Simulation summary

formula, symmetry, theory, largest sphere-integrated spin magnetic moment [Bohr magnetons]
Ag2Se5Sr2U, C2/m, r2SCAN+rVV10, 2.04
Li4O6RuSb, C2, r2SCAN, 0.62